DFT results

According to PBEsol, the band of the symmetric Ge-Si stretch of Si bonded to two Cl and two Ge (mixed with the symmetric Si-Cl stretch of Cl bonded to Si; one mode per cell) at the reacting site after the step SiCl2(g) → SiCl2* (at the two atoms of one dimer (bare Ge and bare Ge)) on otherwise H-terminated Si(001)-2×1 (lateral cell size 2.4 nm²) (remark: not checked against measurements; the product may have lower forms; less sure, as it couples to atoms that were held; rough, from few k-points) has an infrared intensity (per cell, summed over both in-plane directions) of 0.0 km/mol.